[DD-PBE0 on HSE06 geometries] diamond cubic Si [Fd-3m], B on Si's site next to interstitial Ni, charge 0, spin 1/2, about Cs symmetry, nucleus: Si with 4 Si at 2.36 to 2.40 Å and 1 Ni at 2.77 Å, 2.77 Å from the atom with the most spin (remark: another electronic state than HSE06's): spin density integrated over the atom's Voronoi cell = 0.009 electrons
[DD-PBE0 on HSE06 geometries] β-Ga2O3 [C2/m], F on O's site next to Fe on Ga's site, charge +1, spin 5/2, on the O site with 3 Ga at a mean 1.91 Å and the Ga site with 6 O at a mean 2.00 Å, about C1 symmetry, nucleus: O with 2 Ga at 1.84 to 1.85 Å and 1 Fe at 1.93 Å, 1.93 Å from the atom with the most spin: ¹⁷O isotropic hyperfine coupling constant = -15.1 MHz, ¹⁷O anisotropic HFCC A_aniso (A∥ = A_iso + 2A_aniso) = 1.73 MHz, ¹⁷O quadrupole coupling constant = 5.73 MHz, spin density integrated over the atom's Voronoi cell = 0.123 electrons